DFT results

Q: What does r2SCAN+U+rVV10 give for monoclinic FePdOCl3 [Pm]?
A: The maximum local moment m_max is 3.77 Bohr magnetons, the net magnetization is 0.00 T and the min(E_non-FM) − EFM is -157 meV per magnetic atom.

Task: estimate the PBE result for tetragonal Rb2NiFeO4 [I-4].
Answer: maximum local moment m_max 2.89 Bohr magnetons and net magnetization 0.17 T

Task: estimate the r2SCAN result for hexagonal MnRhGa [P63/mmc] (remark: the magnetic order is undecided).
Answer: maximum local moment m_max 3.82 Bohr magnetons, net magnetization 1.06 T, abs(P(EF)) 3 % and min(E_non-FM) − EFM 1 meV per magnetic atom

Task: estimate the r2SCAN result for orthorhombic Cs2Li3CrO4 [Ibam].
Answer: maximum local moment m_max 1.97 Bohr magnetons, net magnetization 0.00 T and min(E_non-FM) − EFM -264.9 meV per magnetic atom

Q: What does r2SCAN give for tetragonal CoNi2Al4 [P4/mmm]?
A: The maximum local moment m_max is 0.94 Bohr magnetons, the net magnetization is 0.13 T, the abs(P(EF)) is 14 % and the min(E_non-FM) − EFM is 5.2 meV per magnetic atom.

Task: estimate the r2SCAN result for triclinic BaPt2O4 [P-1].
Answer: maximum local moment m_max 0.22 Bohr magnetons, net magnetization 0.00 T, abs(P(EF)) 0.0 % and min(E_non-FM) − EFM -6 meV per magnetic atom

Q: What does r2SCAN give for cubic MnCoIrSb [F-43m]?
A: The maximum local moment m_max is 3.86 Bohr magnetons, the net magnetization is 1.17 T, the abs(P(EF)) is 100 % and the min(E_non-FM) − EFM is 67 meV per magnetic atom.

Task: estimate the r2SCAN+rVV10 result for monoclinic GdBi3O6 [P21/m].
Answer: maximum local moment m_max 6.87 Bohr magnetons, net magnetization 0.00 T and min(E_non-FM) − EFM -1 meV per magnetic atom